DFT results

Crystal, Case, Functional, Remark, Result
CH3C(CH2)NH2 surface species on NiSi(010) with Ni and Si in the outermost layer (axis lengths b < a < c), -, rev-vdW-DF2, this method missed its lab check, "adsorbate binding energy (negative = attractive) -2.41 eV; formation energy (gas-phase references: CH4, NH3, H2) 0.83 eV"
"hexafluoroacetylacetone (enol) adsorbed on hydroxylated bixbyite In2O3(111), with 3.4 bridging OH per nm²", "molecular adsorbate, areal density 0.56 nm⁻²", r2SCAN+rVV10, "not checked against measurements; at best metastable, as a reacted form is lower in r2SCAN+rVV10", "electronic adsorption energy ΔE_ads, exothermic negative -1.64 eV"
CH3CH(CH3)OH adsorbed on the Mo(110) surface precovered with 1.7 × 10^14 C6H6/cm², slab cell with a surface area of 1.75 nm², RPBE//rev-vdW-DF2, the same calculation in rev-vdW-DF2 missed its lab check on clean surfaces, adsorbate binding energy (negative = attractive) 0.25 eV
"HBr adsorbed on chlorinated α-Al2O3(0001), with 5.1 terminal Cl and 5.1 bridging OH per nm²", "coverage 0.73 per nm², intact", r2SCAN+rVV10, not checked against measurements, "electronic adsorption energy ΔE_ads, exothermic negative -0.15 eV"
SiMe3(NMe2) adsorbed on β-Si3N4(0001) with 6.0 Si-H and 6.0 NH per nm², "molecular adsorbate, areal density 0.67 nm⁻²", ωB97M-V//r2SCAN+rVV10, not checked against measurements, "electronic adsorption energy ΔE_ads, exothermic negative -0.67 eV"
O3 adsorbed on the (111) surface of Ir precovered with 2.5 Me-amd per nm², "1.61 nm² cell, Me-amd: N,N'-dimethylacetamidinate", optB88-vdW//rev-vdW-DF2, "the same calculation in rev-vdW-DF2 missed its lab check on clean surfaces; includes a transfer of charge that depends on the cell, and is probably overstated; an adsorbed state may be short-lived; only a state on top of the layer, and a chemisorbed one may have been missed; it may split as it lands", adsorbate binding energy (negative = attractive) -1.33 eV
CH4 adsorbed on Al-terminated NiAl(100), -, optB88-vdW//rev-vdW-DF2, the same calculation in rev-vdW-DF2 missed its lab check, adsorbate binding energy (negative = attractive) -0.13 eV
acetylacetone (enol) adsorbed on α-quartz SiO2(0001) with 9.7 F per nm², "molecular adsorbate, areal density 0.70 nm⁻²", RPBE-D3//r2SCAN+rVV10, not checked against measurements, "electronic adsorption energy ΔE_ads, exothermic negative -0.30 eV"
TaCl5 adsorbed on Al-terminated Al3Ta(110) precovered with 4.3 I per nm², 1.4 nm² cell, rev-vdW-DF2, this method missed its lab check on clean surfaces, adsorbate binding energy (negative = attractive) -0.75 eV
BH3 adsorbed on Ru(0001) precovered with 6.9 Cl per nm², 1.02 nm² cell, optB88-vdW//rev-vdW-DF2, the same calculation in rev-vdW-DF2 missed its lab check on clean surfaces, adsorbate binding energy (negative = attractive) -1.38 eV; weakening of adsorption relative to the clean surface (positive if weaker) 1.38 eV
aniline/InAs(110) (clean surface), "molecular adsorbate, areal density 0.64 nm⁻²", r2SCAN+rVV10, this method missed its lab check, "electronic adsorption energy ΔE_ads, exothermic negative -1.23 eV"
"HBr adsorbed on H-terminated Ge(111), with one H on each top Ge atom", "molecular adsorbate, areal density 0.80 nm⁻²", r2SCAN+rVV10, not checked against measurements, "electronic adsorption energy ΔE_ads, exothermic negative -0.14 eV"